DFT results

r2SCAN with HSE06's shift predicts that a-Zn0.49In0.38Sn0.13O1.32 (remark: a learned potential made the glass) has a refractive index at 633 nm of 2.127.

r2SCAN with HSE06's shift predicts that amorphous Si69La25Zr6 oxide (remark: a learned potential made the glass) has a refractive index at 633 nm of 1.679.

r2SCAN with HSE06's shift predicts that a-Sn0.61Ga0.3In0.09O1.8 (remark: a learned potential made the glass) has a refractive index at 633 nm of 2.042.

r2SCAN with HSE06's shift predicts that a-Sn0.41Si0.24In0.18Ga0.17O1.825 (remark: a learned potential made the glass) has a refractive index at 633 nm of 1.904.

r2SCAN with HSE06's shift gives a-Zn0.65Si0.15Al0.13Ga0.07O1.25 (remark: a learned potential made the glass) a refractive index at 633 nm of 1.829.

r2SCAN with HSE06's shift gives a-In0.72Si0.18Ga0.1O1.59 (remark: a learned potential made the glass) a refractive index at 633 nm of 1.965.

r2SCAN with HSE06's shift predicts that amorphous In69Zn23Ge8 oxide (remark: a learned potential made the glass) has a refractive index at 633 nm of 2.119.

r2SCAN with HSE06's shift gives a-Si0.67La0.33O1.835 (remark: a learned potential made the glass) a refractive index at 633 nm of 1.702.

r2SCAN with HSE06's shift predicts that a-SiLaBOxNy (Si:La:B = 56:32:12, O:N = 59:41) (remark: a learned potential made the glass) has a refractive index at 633 nm of 1.933.

r2SCAN with HSE06's shift predicts that a-In0.44Ga0.4Zn0.16O1.42 (remark: a learned potential made the glass) has a refractive index at 633 nm of 2.026.

r2SCAN with HSE06's shift gives a-Si0.64N0.36 (2.550 g/cm3) (remark: a learned potential made the glass; this method failed a lab check: refractive index) a refractive index at 633 nm of 3.166.

r2SCAN with HSE06's shift predicts that a-B–N–H (43 at.% B, 30 at.% N and 27 at.% H, 2.879 g/cm3) (remark: a learned potential made the glass; this method failed a lab check: refractive index) has a refractive index at 633 nm of 2.409.

r2SCAN with HSE06's shift gives a-Sn0.33Zn0.3Zr0.23Ga0.14O1.63 (remark: a learned potential made the glass) a refractive index at 633 nm of 2.046.

r2SCAN with HSE06's shift gives a-Zn0.66Ga0.28In0.06O1.17 (remark: a learned potential made the glass) a refractive index at 633 nm of 2.006.

r2SCAN with HSE06's shift gives amorphous B41H40N19 at 2.139 g/cm³ (remark: a learned potential made the glass; this method failed a lab check: refractive index) a refractive index at 633 nm of 2.232.

r2SCAN with HSE06's shift gives a-Zn0.75In0.25O1.12 (remark: a learned potential made the glass) a refractive index at 633 nm of 2.148.

r2SCAN with HSE06's shift predicts that a-Zn0.55In0.45O1.23 (remark: a learned potential made the glass) has a refractive index at 633 nm of 2.150.

r2SCAN with HSE06's shift predicts that a-Sn0.42Ga0.33Zn0.25O1.585 (remark: a learned potential made the glass) has a refractive index at 633 nm of 2.018.

r2SCAN with HSE06's shift predicts that amorphous Zn75Si25 oxide (remark: a learned potential made the glass) has a refractive index at 633 nm of 1.821.

r2SCAN with HSE06's shift gives amorphous In38Zn34Hf28 oxide (remark: a learned potential made the glass) a refractive index at 633 nm of 2.060.

r2SCAN with HSE06's shift predicts that a-Si0.41Y0.24Al0.18La0.17O1.705 (remark: a learned potential made the glass) has a refractive index at 633 nm of 1.749.

r2SCAN with HSE06's shift predicts that amorphous In78Mg22 oxide (remark: a learned potential made the glass) has a refractive index at 633 nm of 2.086.

r2SCAN with HSE06's shift gives a-In0.56Ga0.44O1.5 (remark: a learned potential made the glass) a refractive index at 633 nm of 2.048.

r2SCAN with HSE06's shift predicts that a-Zn0.71Sn0.29O1.29 (remark: a learned potential made the glass) has a refractive index at 633 nm of 2.090.

r2SCAN with HSE06's shift predicts that amorphous In63Zn19Ga18 oxide (remark: a learned potential made the glass) has a refractive index at 633 nm of 2.103.

r2SCAN with HSE06's shift gives a-Si–H (74 at.% Si and 26 at.% H, 2.272 g/cm3) (remark: a learned potential made the glass; this method failed a lab check: refractive index) a refractive index at 633 nm of 3.907.

r2SCAN with HSE06's shift gives a-In0.53Si0.24Sn0.23O1.735 (remark: a learned potential made the glass) a refractive index at 633 nm of 1.932.

r2SCAN with HSE06's shift gives a-Sn0.42Ga0.31In0.27O1.71 (remark: a learned potential made the glass) a refractive index at 633 nm of 2.050.

r2SCAN with HSE06's shift gives amorphous Sn80Zn20 oxide (remark: a learned potential made the glass) a refractive index at 633 nm of 2.086.

r2SCAN with HSE06's shift predicts that a-Zn0.52Ga0.22Si0.2In0.06O1.34 (remark: a learned potential made the glass) has a refractive index at 633 nm of 1.836.

r2SCAN with HSE06's shift predicts that a-Sn0.55In0.19Si0.18Al0.08O1.865 (remark: a learned potential made the glass) has a refractive index at 633 nm of 1.958.

r2SCAN with HSE06's shift gives a-Sn0.37Zn0.34Ga0.29O1.515 (remark: a learned potential made the glass) a refractive index at 633 nm of 2.024.